Rh<sub>2</sub>Si (Pnma), Si antisite on the Rh site, Rh site, Wyckoff 4c, nearest neighbor Si, d<sub>NN</sub> = 2.39 Å
functional: r²SCAN
ΔV<sub>rel</sub>, 192-site supercell: 1.6 Å^3
distance from the point-defect atom to the closest rhodium atom: 2.47 angstrom
Δr(Si), displacement of the defect atom from the site centre: 0.19 angstrom
net atomic charge of the Si defect atom from Bader analysis: 0.62 e

Al<sub>2</sub>Cu (I4/mcm), substitutional Rh on the Al site
functional: PBEsol on r²SCAN geometries
remark: not checked against measurements
dissolution energy of Rh with elemental bulk Rh and Al as reference states: -0.51 eV

OSG (SiCOH) with one methyl group per three Si atoms (modeled as Si<sub>30</sub>C<sub>10</sub>O<sub>55</sub>H<sub>30</sub>), one H2 molecule, saddle point at one cell's diffusion bottleneck, centred 2.27 Å from the closest atom of the pristine glass, with a shortest contact of 2.19 Å (H–H)
functional: r²SCAN+rVV10
remark: the glass is a bond-switching model; the gas only turns or shifts at the saddle; the top is approximate, as no saddle converged
highest harmonic vibrational wavenumber of the guest in the rigid glass: 4440 cm-1
ω<sub>harm</sub> of the guest (2nd highest mode, fixed host): 500 cm-1
3rd highest harmonic frequency of the guest (host atoms fixed): 460 cm-1
harmonic vibrational frequency of the guest's 4th highest mode with the glass atoms frozen: 310 cm-1
harmonic vibrational frequency of the guest's 5th highest mode with the glass atoms frozen: 220 cm-1

the gas-phase reaction Hf(CH3O)(MeCp)2(CH3) + Si(NH2)4 → Hf(NHSi(NH2)3)(MeCp)2(CH3) + CH3OH, second reactant: a molecular model of an amino group; surface modeled: silicon nitride
functional: PBE0-D3(BJ)//ωB97X-D3(BJ)
remark: not checked against measurements
activation enthalpy ΔH‡ at 298 K for the singlet pathway from isolated reactants: 52.9 kJ/mol

gas-phase dissociation ZnEt2(SMe2) → ZnEt(SMe2) + C2H5
functional: B2GP-PLYP-D3(BJ)//ωB97X-D3(BJ)
remark: not checked against measurements
bond cleavage energy at 0 K: 2.82 eV

InGaZnO<sub>4</sub> (amorphous), O atom (bonded to 1 In, 1 Ga and 1 Zn; 2.46 Å from the defect) at an O vacancy holding one H (charge -1; as H on metal; the missing O was bonded to 2 In, 1 Ga and 1 Zn; nearest metals Zn at 1.6 Å, Ga at 2.2 Å, In at 2.4 Å, Ga at 3.1 Å and In at 3.3 Å)
functional: HSE06 on r²SCAN geometries
remark: such values missed their lab check; a learned potential made the glass; metals trap two of the electrons, and in HSE06 such forms are almost never as stable as charge +1
C_Q(¹⁷O): -3.98 MHz

bare Ru(0001) surface, reaction Hf(NMe2)4 → C8H23HfN4* + H* (by C-H scission; Hf(NMe2)4 = tetrakis(dimethylamido)hafnium) at a full inhibitor layer of CF3COOH (bound by CF3COOH → C2O2F3* + ½ H2; 6.3 per nm²), less one molecule per cell,, 1.57 nm² surface unit cell, gas-phase pressure of 10 Pa
functional: transition-state theory on optB88-vdW//r²SCAN+rVV10
remark: not checked against measurements; assumes that the H is carried off; the adsorbed precursor is ionized, so this holds only at about one per cell; with estimated vibrations
log₁₀ of the net reaction rate per surface site (s⁻¹) at 150 °C, side reactions ignored: -6.8
log₁₀ of the net reaction rate per surface site (s⁻¹) at 250 °C, side reactions ignored: -6.8
log₁₀ of the net reaction rate per surface site (s⁻¹) at 350 °C, side reactions ignored: -6.8

alpha-quartz SiO2 (P3221), Ag on Si's site, charge -2, spin 1/2, about C2 symmetry, nucleus: Si with 4 O at 1.55 to 1.66 Å, 3.34 Å from the atom with the most spin, mean of 2 alike
functional: HSE06
remark: the isotropic part lacks core polarization
Fermi-contact hyperfine coupling a for silicon-29: -3.27 MHz
axial spin-dipolar term b of the ²⁹Si A-tensor (A∥ = a<sub>iso</sub> + 2b): -1.03 MHz